DFT results

compound; space group; system; functional; remark; result; expt.
Mo3Ni; Pm-3n, No. 223; -; r2SCAN+SOC; -; density of states within about 0.4 eV of the Fermi level 1.052 states/eV per atom; -
Ge4C; C2/m; -; HSE06; -; calculated band gap 0.00 eV; -
PbTe; P63/mmc; (11-20) surface, 13.5 Å film; SCAN+rVV10; -; ionization potential 4.61 eV; PbTe (Fm-3m): ionisation energy = 5 eV (photoemission threshold)
V4Fe5Ga; P4/mmm; (110) surface, 8.0 Å film; r2SCAN; doubtful; work function 4.52 eV; -
BaAl2Ti2O8 (10-11) surface; P-3, No. 147; 8.2 Å thick film; HSE06; -; ionization potential 7.58 eV; -
SnPtS3Se; C2/m; neutral S-on-Se antisite, 48-atom cell, from the pure elements; HSE06; -; formation energy 0.05 eV; -
Fe5Ni6Ga; C2/m, No. 12; -; r2SCAN; -; volume 11.3 Å³ per atom; -
SrPdF4; I4/mcm; -; DD-RSH-CAM; doubtful; calculated widest gap near the Fermi level 7.677 eV; -
Y2Ir4CuP3; P-4m2, No. 115; Te substitutional on P (TeP) (4-fold site), 1-in-12 replacement; HSE06; doubtful: it includes the strain energy of another functional's geometry; substitution energy 1.45 eV; -
Ba2SnBi2 (100) surface; P4/mbm, No. 127; 12.6 Å thick film; MGGAC; doubtful; work function 3.01 eV; -
Zr3Ti3Sn2Si; P-62m; Mn substituting for Zr, 1 in 9; HSE06; doubtful; substitution energy 1.74 eV; -
MgCd3S3Se; Pm, No. 6; neutral Cd vacancy (VCd) (site 1 of 3), 32 atoms per supercell; PBEsol; doubtful; "net spin moment of the cell 0.402 μB; largest spin moment on one atom 0.104 μB"; -